DFT results

compound & symmetry & method & volume [Å³/atom] \\
\hline
Li2BaLaGe3 & Cmcm & DFT-PBE & 24 \\
hexagonal Pt3 Rb2 Tl5 & P6/mmm, hexagonal & DFT (r2SCAN) & 39 \\